Simulation summary

Sc(N(CH3)2)3 adsorbed on Sc/Si-terminated ScSi(010) (axes c < a < b) by detailed balance with unit sticking on r2SCAN+rVV10//rev-vdW-DF2 (remark: the same calculation in rev-vdW-DF2 missed its lab check on binding energies; the program warned about an electronic state) → log10 of the desorption rate constant in s⁻¹ at 200 °C -23.2, log10 of the desorption rate constant in s⁻¹ at 300 °C -15.7, log10 of the desorption rate constant in s⁻¹ at 400 °C -10.5
Rh(CH2CHCHCH2)Cp adsorbed on Rh(111) by detailed balance with unit sticking on r2SCAN+rVV10//rev-vdW-DF2 (remark: the same calculation in rev-vdW-DF2 missed its lab check on binding energies; some starts fell apart, so it may be short-lived; the slab's lower magnetic state isn't used) → log10 of the desorption rate constant in s⁻¹ at 200 °C -17.4, log10 of the desorption rate constant in s⁻¹ at 300 °C -11.3, log10 of the desorption rate constant in s⁻¹ at 400 °C -7.1
CH3C(CH3)NH* on W(110) by detailed balance with unit sticking on r2SCAN+rVV10//rev-vdW-DF2 (remark: the same calculation in rev-vdW-DF2 missed its lab check on binding energies) → log10 of the desorption rate constant in s⁻¹ at 200 °C -8.2, log10 of the desorption rate constant in s⁻¹ at 300 °C -3.5, log10 of the desorption rate constant in s⁻¹ at 400 °C -0.3
HN(CH3)2 adsorbed on Si-terminated t-WSi2(112) by detailed balance with unit sticking on optB88-vdW//rev-vdW-DF2 (remark: the same calculation in rev-vdW-DF2 missed its lab check on binding energies) → log10 of the desorption rate constant in s⁻¹ at 200 °C 2.6, log10 of the desorption rate constant in s⁻¹ at 300 °C 5.0, log10 of the desorption rate constant in s⁻¹ at 400 °C 6.7
adsorbed PtCl2(CO)2 on the Si-terminated (011) facet of PtSi (axes chosen so that b < a < c) by detailed balance with unit sticking on optB88-vdW//rev-vdW-DF2 (remark: the same calculation in rev-vdW-DF2 missed its lab check on binding energies; a pose with a barely broken bond is lower; some starts fell apart, so it may be short-lived) → log10 of the desorption rate constant in s⁻¹ at 200 °C -1.7, log10 of the desorption rate constant in s⁻¹ at 300 °C 1.5, log10 of the desorption rate constant in s⁻¹ at 400 °C 3.8
RuO2 adsorbed on Ru(10-11) by detailed balance with unit sticking on optB88-vdW//rev-vdW-DF2 (remark: the same calculation in rev-vdW-DF2 missed its lab check on binding energies) → log10 of the desorption rate constant in s⁻¹ at 200 °C -46.4, log10 of the desorption rate constant in s⁻¹ at 300 °C -35.1, log10 of the desorption rate constant in s⁻¹ at 400 °C -27.3
adsorbed SiHI3 on the Ru/Si-terminated (110) surface of CsCl-type RuSi by detailed balance with unit sticking on rev-vdW-DF2 (remark: this method missed its lab check on binding energies) → log10 of the desorption rate constant in s⁻¹ at 200 °C 6.0, log10 of the desorption rate constant in s⁻¹ at 300 °C 7.9, log10 of the desorption rate constant in s⁻¹ at 400 °C 9.2
CH3CN adsorbed on Al/Co-terminated CoAl(110) by detailed balance with unit sticking on RPBE//rev-vdW-DF2 (remark: the same calculation in rev-vdW-DF2 missed its lab check on binding energies) → log10 of the desorption rate constant in s⁻¹ at 200 °C 5.4, log10 of the desorption rate constant in s⁻¹ at 300 °C 7.4, log10 of the desorption rate constant in s⁻¹ at 400 °C 8.8